Calculated properties

- Ti₂AlC on InAs(100): r2SCAN with HSE06 band edges (remark: this method failed a lab check: a barrier's change between two contacts on one III–V crystal; this method failed a lab check: a barrier's change between two nitrides or other such compounds on Si or Ge) n-type SBH -0.626 eV, p-type SBH 0.875 eV
- Hf₃Si₂ on Si(111): r2SCAN with HSE06 band edges n-type SBH 0.406 eV, p-type SBH 0.713 eV